Calculated properties

With PBEsol on r²SCAN geometries, we obtain for Nb_i diffusion in TiSi2 (space group Fddd, #70) (cell setting with a < b < c) (remark: not checked against measurements) an energy of the true interstitial above the lowest form, where it takes a host atom's site of 0.47 eV.